Computed values

[DFT (r2SCAN)] Nb₂Y₅O₁₂ [C2/m]: formation energy = -3.6 eV per atom
[r2SCAN+D3(BJ)] Y₂SeO₅ [Aem2]: calculated direct gap E_g,dir = 3.618 eV
[SCAN] InBi [P2/m], P2/m order with 50% unlike pairs (remark: doubtful: it includes the strain energy of another functional's geometry): formation energy = 0.0 eV per atom
[DFT (r2SCAN)] LuB₂C₂ [P4/mbm], under +3% shear between [110] and [001]: mean nearest-neighbor separation = 1.729 Å, shortest center-to-vertex distance in the Lu coordination polyhedron = 2.595 Å, distance from lutetium to the furthest atom in its first coordination sphere = 2.726 Å
[DFT (PBEsol)] Mn₂MoMgB₄ [Pmmm]: lowest Γ-point phonon frequency excluding acoustic modes (imaginary reported as negative) = 129.1 1/cm
[hybrid DFT (HSE06)] Al₆Pt₂CaSr [Amm2]: volume per atom = 20 Å³ per atom
[BEEF-vdW] TaV₂C₂ [C2/c], at the lattice parameters of Zr₂TaC₂: total magnetic moment per atom = 0.2 Bohr magnetons per atom
[hybrid DFT (HSE06)] Bi2SbS2 [C2/m], +4.5% biaxial strain in the (001) plane, other dimensions held: calculated band-gap energy = 0.8 eV
[HISS] In₆PN₂Sb₃ [Cm]: calculated band-gap energy = 0.0 eV
[DFT (r2SCAN)] SnCoMg₂ [P6₃/mmc], (0001) plane strained biaxially by +0.5%: calculated band-gap energy = 0.0 eV
[DFT (r2SCAN)] V₂MgSe₄ [C2/m]: calculated band-gap energy = 0.0 eV
[BEEF-vdW] Co₂V₃ [C2/c]: calculated band-gap energy = 0.0 eV
[DFT (PBEsol)] TaSi₂ [C2/m], at the lattice parameters of TaAs₂: density of states N(E) averaged over approximately E_F ± 0.2 eV = 0.581 states/eV per atom
[GFN1-xTB (tight binding)] WSSe [Pm] (remark: doubtful: it relaxed to a cell whose proportions differ from the given one's by over 8%): effective mass of electrons = 0.74 mₑ
[DFT (r2SCAN)] BaSiO₃ [P2₁2₁2₁], +2.4% (001) biaxial strain, out-of-plane dimension fixed: calculated band-gap energy = 5.1 eV
[DFT (PBEsol)] NiPt₂CoFe₂ [P4mm]: shear sound speed (polycrystalline) = 2.834 km s⁻¹, elastic Debye temperature θ_D = 406.0 K